Simulation summary

crystal	symmetry	method	remark	relative permittivity εr (electronic contribution, averaged over directions)	directionally averaged long-wavelength refractive index
Cd3ZnTe3S	Cm, no. 8	r2SCAN+D3(BJ)-ATM	doubtful	7.227	2.688
CuAgHgI4	I-4	r2SCAN+D3(BJ)	doubtful	5.826	2.414